Simulation summary

[HSE06 on r2SCAN geometries] amorphous InGaZnO4 of low density (5.24 g/cm³), Ga atom (bonded to 4 O; 3.83 Å from the defect) at an O vacancy holding one H (charge -1; as H on metal; the missing O was bonded to 1 In, 1 Ga and 1 Zn; nearest metals Ga at 1.8 Å, Zn at 2.1 Å, In at 2.3 Å, Zn at 2.9 Å and Zn at 3.2 Å) (remark: such values missed their lab check; a learned potential made the glass; it may ionize in a larger cell; metals trap two of the electrons, and in HSE06 such forms are almost never as stable as charge +1): ⁷¹Ga quadrupolar coupling constant C_Q = 11.6 MHz
[RPBE//rev-vdW-DF2] HCO(ads) → CO(ads) + H(ads) on the Ni(111) surface: barrier height from the adsorbed reactant to the transition state = 0.22 eV
[r²SCAN] InGaZnO4:Al (R3m) at a doping concentration of 7.7×10²⁰ cm⁻³ (6.25% of In replaced), non-SOC calculation, crystal with distinct Ga and Zn layers, ordered array of charge-neutral dopants, undoped lattice constants from r2SCAN (remark: not checked against measurements): shift of the valence band maximum on doping, referenced to the host atomic cores = 0.005 eV, Bloch spectral weight of the VB edge = 98 %, percentage contribution of aluminum to the valence band maximum (VBM) = 0.0 %, CBM shift upon doping, with host-core alignment = 0.010 eV, band-unfolding weight of the CBM state = 100 %, Al contribution to the conduction band minimum = 0.6 %
[r²SCAN] amorphous indium-zinc oxide (5:1 In:Zn), O atom (bonded to 3 In at 2.11 to 2.18 Å), quenched structure 1, no defects (remark: such values missed their lab check; a learned potential made the glass): oxygen-17 quadrupolar coupling C_Q = 4.24 MHz, EFG asymmetry parameter η = 0.74
[harmonic transition-state theory on r2SCAN+rVV10//rev-vdW-DF2] CCHC(C)O* + O* → CCC(C)O* + OH* on Mo(321) (remark: the same calculation in rev-vdW-DF2 missed its lab check on barriers): log₁₀(k1/s⁻¹), forward step, per site with θ = 1 for each adsorbed reactant, T = 200 °C = -6.4, log₁₀(k1/s⁻¹), forward step, per site with θ = 1 for each adsorbed reactant, T = 300 °C = -2.9, log₁₀(k1/s⁻¹), forward step, per site with θ = 1 for each adsorbed reactant, T = 400 °C = -0.4, log10 of the reverse reaction rate per site in s⁻¹ at unit coverages and 300 °C = 3.3
[rev-vdW-DF2] dissociation of Al(N(CH3)2)F2* into AlF2* and N(CH3)2* on Al-terminated Al3Ta(110) (remark: this method missed its lab check): barrier height from the adsorbed reactant to the transition state = 1.09 eV, ETS relative to the gas-phase reactant = -1.65 eV
[ωB97X-D3(BJ)] gas-phase reaction HfCl4 + cyclo[OSiH2OSiH2OSiH2OSiH2] → Hf(OSiH2OSiH2OSiH2OSiH2Cl)Cl3, second reactant: a molecular model of a siloxane ring of four Si; surface modeled: silica (remark: the new group bends back onto the metal, which a surface may not allow): q(Hf) (Hirshfeld, product) = 0.68 e, Hirshfeld charge of the reaction-site Si atom in the product = 0.40 e
[RPBE] YSi (#63), substitutional Y on the Si sublattice paired with a single Si vacancy (remark: not checked against measurements): association energy (energy cost of separating the pair) for Si vacancy and Y on Si's site = 1.48 eV
[collision-limit rate theory on PW6B95-D3(BJ)//ωB97X-D3(BJ)] gas-phase ligand-exchange reaction Hf(CH3O)4 + Al(CH3)3 → Hf(CH3O)3(CH3) + Al(CH3O)(CH3)2 (remark: not checked against measurements; no saddle was found, and the real rate may be far lower; one step's saddle wasn't found in DFT; the pair may be trapped as a complex): log10 of the upper-bound bimolecular rate constant in cm³/(molecule·s) at 100 °C (high-pressure limit) = -12.2, log10 of the upper-bound bimolecular rate constant in cm³/(molecule·s) at 200 °C (high-pressure limit) = -11.3, log10 of the upper-bound bimolecular rate constant in cm³/(molecule·s) at 300 °C (high-pressure limit) = -10.7, log10 of the upper-bound bimolecular rate constant in cm³/(molecule·s) at 400 °C (high-pressure limit) = -10.3
[rev-vdW-DF2//r2SCAN+rVV10] pristine (100) surface of TiN, reaction Ru(EtCp)2 → C14H17Ru* + H* (by C-H scission, on the surface's metal atoms; Ru(EtCp)2 = bis(ethylcyclopentadienyl)ruthenium) at a full inhibitor layer of 1,3-dimethylimidazol-2-ylidene (bound by IMe → C5H7N2* + ½ H2; 3.4 per nm²), less one molecule per cell,, 1.78 nm² surface unit cell (remark: not checked against measurements; other bonds change too): reaction energy before product desorption, relative to the separated reactants = 0.33 eV
[HSE] wurtzite AlN co-doped with Li (4.17% of cation sites) and V (4.17% of cation sites), zero external stress, random alloy modelled by one Al44Li2V2N48 SQS (remark: the same calculation in r2SCAN+rVV10 missed its lab check): electronic dielectric constant in the basal plane = 4.38, ion-clamped dielectric constant parallel to c = 4.61
[optB88-vdW//rev-vdW-DF2] CCC(a) → C2(a) + C(a), NbSi2(10-12), Si termination (remark: the same calculation in rev-vdW-DF2 missed its lab check; the surface itself rearranges; the saddle has no imaginary mode on a rigid slab; the barrier may be too low, as DFT didn't follow the whole path): barrier height from the adsorbed reactant to the transition state = 2.09 eV
[detailed balance with unit sticking on rev-vdW-DF2] Al(N(CH3)2)2Cp adsorbed on Al-terminated γ-TiAl(110) (remark: this method missed its lab check on binding energies): log₁₀ of the desorption rate coefficient in s⁻¹ at 200 °C = -6.2, log₁₀ of the desorption rate coefficient in s⁻¹ at 300 °C = -1.5, log₁₀ of the desorption rate coefficient in s⁻¹ at 400 °C = 1.7
[rev-vdW-DF2] the reaction CHCH2CCCHCHC* → CHCHCCCHCHC* + H* on Ir(211): C-H bond length in the transition state (breaking bond) = 1.63 Å, imaginary frequency of the transition state (magnitude, rigid slab) = 816 cm^-1, net atomic Bader charges summed over the adsorbate in the transition state = -0.75 e, zero-point energy correction to the forward activation energy = -0.17 eV
[ωB97M-V without VV10//ωB97X-D3(BJ)] gaseous PBr, name: phosphorus monobromide (remark: not checked against measurements): rotationally averaged electronic polarisability in the static limit = 7.24 Å^3
[rev-vdW-DF2] CHNH2 on the Ni/Si-terminated NiSi(010) surface (b < a < c setting): shortest C–Si bond length between adsorbate and surface = 1.96 Å, shortest N–Ni bond length between adsorbate and surface = 2.04 Å, internal C-H bond length of the adsorbate = 1.10 Å, internal C-N bond length of the adsorbate = 1.50 Å, internal N-H bond length of the adsorbate = 1.03 Å